SevenNet-0 (machine-learned potential) run on TiIrO4 [Cmmm], neutral Ti_Ir, 24-atom cell, from the pure elements finished: defect formation energy = -7.0 eV
PBE0 run on Bi2Sb6SeSTe10 [Pm] (remark: doubtful: it includes the strain energy of another functional's geometry) finished: BiSb3SeTe5–BiSb3STe5 mixing energy (Cm endmembers as reference) = 1.421 meV atom⁻¹
DFT (PBEsol) run on ZrTiN2 [R-3m], neutral V_N, 28-atom cell finished: density of states within about 0.4 eV of the Fermi energy = 0.396 states/eV per atom
r2SCAN meta-GGA run on PtSSe [P21/m], two-dimensional (2D) nanosheet, 1 layer finished: calculated minimum direct band gap = 1.957 eV
r²SCAN+rVV10 run on breithauptite (NiSb) [P63/mmc], (11-20) surface, 3.9 Å film (remark: doubtful: it includes the strain energy of another functional's geometry) finished: specific surface energy = 1.0 J m⁻²
DFT (PBEsol) run on MnSb (10-10) [P63/mmc], 13.8 Å film finished: density of states within about 0.2 eV of the Fermi energy = 0.644 states/eV per atom, spin polarization ratio near the Fermi energy = -1.28 %, max. atomic spin moment m_s = 3.246 Bohr magnetons
DFT (PBEsol) run on beta-Ge3N4 [P63/m], neutral N interstitial, 28-atom cell (remark: doubtful) finished: max. atomic spin moment m_s = 0.276 Bohr magnetons
DFT (PBE) run on Ba3Pd6P3Sb2As [Cm] (remark: doubtful: it includes the strain energy of another functional's geometry) finished: BaPd2PAs–BaPd2PSb mixing energy (P4mm endmembers as reference) = 5.792 meV atom⁻¹